First-principles data

- 3C-SiC (space group F-43m), Co on Si's site: HSE06 hybrid DFT shortest Co–C separation, defect charge -2 2.02 Å, displacement of Co from the lattice site in charge state -2 0.00 Å
- carbon (space group Fd-3m), substitutional cobalt: HSE06 hybrid DFT shortest Co–C separation, defect charge +1 1.72 Å, displacement of Co from the lattice site in charge state +1 0.02 Å, shortest Co–C separation, defect charge 0 1.73 Å, displacement of Co from the lattice site in charge state 0 0.09 Å, shortest Co–C separation, defect charge -1 1.74 Å, displacement of Co from the lattice site in charge state -1 0.05 Å